DFT results

Crystal; Space group; System; Theory; Remark; Segregation energy to the dislocation for charge state 0, sign chosen so that positive means attraction [eV]; Segregation energy to the dislocation for charge state +1, sign chosen so that positive means attraction [eV]
SiC; P63mc; interstitial Ni at the Si core of the basal 90° Shockley partial, 4H polytype, Burgers vector 1/3⟨1-100⟩, line along ⟨11-20⟩, glide plane (0001), core structure: glide set, with the single-period reconstruction, one defect per 12.3 Å of line; HSE06 on r2SCAN geometries; "the same calculation in r2SCAN missed its lab check in Si; the clean core has a lower form, which was corrected for"; 1.62; 2.17